Simulation summary

formula, space group, method, E_f [eV/atom]
AgMg6Zn3, P6_3mc, DFT-r2SCAN, -0.08
AsCsSr2, R-3m, optB86b-vdW, -0.62
Ga2InN3, Cc, r2SCANh, -0.45
BNb2, Cmcm, DFT-r2SCAN, -0.55